{"compound": "chlorinated rutile TiO2(110), with 2.6 terminal Cl and 2.6 bridging Cl per nm²", "system": "surface Ti atom (bonded to 4 O and 2 Cl; 2.6 Å below the surface's top heavy atom)", "method": "r2SCAN ΔSCF on r2SCAN+rVV10 geometries", "remark": "its lab check passed, but had no case like this; the substrate's Ti line converged slowly; less sure for a transition metal in a compound", "initial-state term of ΔEB(Ti 2p3/2) relative to the substrate line [eV]": -0.18}